First-principles data

compound; symmetry; functional; result
La4SbS3; Pmmm; r2SCAN+rVV10; formation enthalpy -2.17 eV atom⁻¹
ZnBiF₅; C2/c; DFT (r2SCAN); "n(Bi 6s) per atom summed over filled states 1.9; occupied Bi 6s band center relative to the valence band maximum -7.51 eV; n(Bi 6p) per atom summed over filled states 0.9; occupied Bi 6p band center relative to the valence band maximum -4.49 eV; n(Zn 3d) per atom summed over filled states 9.9; occupied Zn 3d band center relative to the valence band maximum -3.44 eV"